Simulation summary

non-crystalline In–Ga–Zn oxide with [In]:[Ga]:[Zn] = 1:4:1, O atom (neighbours Ga at 1.90 Å (which has 4 O), In at 2.15 Å (5 O), In at 2.15 Å (4 O), Zn at 2.21 Å (5 O); 2.62 Å from the defect) at an O vacancy (charge +1; the missing O was bonded to 1 In and 2 Ga; nearest metals In at 1.4 Å, Ga at 1.8 Å, Ga at 3.2 Å, Ga at 3.3 Å and Ga at 3.4 Å) | r²SCAN (remark: not checked against measurements; a learned potential made the glass; this form is never the stable one in HSE06) | isotropic ¹⁷O hyperfine coupling: -39.7 MHz | principal ¹⁷O hyperfine value (smallest in size): -28.3 MHz | principal ¹⁷O hyperfine value (middle in size): -28.3 MHz | principal ¹⁷O hyperfine value (largest in size): -62.4 MHz
the reaction CH3CHNHCH3* → CH3CNHCH3* + H* on Rh(111) | harmonic transition-state theory on optB88-vdW//rev-vdW-DF2 (remark: the same calculation in rev-vdW-DF2 missed its lab check on barriers) | log10 of the forward rate constant in s⁻¹ (200 °C): 7.8 | log10 of the forward rate constant in s⁻¹ (300 °C): 8.6 | log10 of the forward rate constant in s⁻¹ (400 °C): 9.2 | log10 of the backward rate constant in s⁻¹ (300 °C, per site at unit coverages): 6.8
gaseous MoBr2(CO), name: dibromo(carbonyl)molybdenum | ωB97M-V//ωB97X-D3(BJ) | ground-state spin multiplicity: 5
gas-phase reaction ZrF4(C2H4) → ZrF4 + C2H4 | a collision-limit estimate on ωB97M(2)//PBE0-D3(BJ) (remark: not checked against measurements) | log10 of an upper bound on the high-pressure rate constant in s⁻¹ (200 °C): 12.8
β-Si₃N₄(0001) with NH₂ and NH coverages of 6.0 and 6.0 nm⁻², band of the rock of NH2 bonded to Si (one mode per cell) at the reacting site after the step N-MoCl4* + NH3 → N-MoCl3(NH2)* + HCl (earlier: MoCl5 binds at N-H and loses Cl as HCl; one surface proton had also moved), cell area 1.5 nm² | rev-vdW-DF2 (remark: not checked against measurements; the product may have lower forms; less sure, as it couples to atoms that were held) | infrared intensity (per cell, field normal to the surface): 0.3 km/mol
Ta₂OsB₂ (#128), r2SCAN-relaxed structure | HSE | product ρλ of resistivity and mean free path (constant mean free path, along a): 19.1 ×10⁻¹⁶ Ω m² | product ρλ of resistivity and mean free path (constant mean free path, along c): 17.0 ×10⁻¹⁶ Ω m² | product ρλ of resistivity and mean free path (constant mean free path, from the conductivity's mean over directions): 18.4 ×10⁻¹⁶ Ω m²
polar orthorhombic HfO₂ (space group Pca2₁), biaxial strain -1% in the (001) film plane, domain-wall-free switching through Pbcm with oxygen anions penetrating the cation planes | DFT-LDA (remark: the same calculation in r2SCAN+rVV10 missed its lab check; real films switch at far lower fields) | intrinsic coercive field from the path's steepest slope (forward): 19.1 MV/cm | intrinsic coercive field from the path's steepest slope (backward): 19.2 MV/cm
gaseous Ta(allyl)Cl3, name: (allyl)trichlorotantalum | ωB97M-V//ωB97X-D3(BJ) (remark: not checked against measurements) | adiabatic ionization energy: 7.04 eV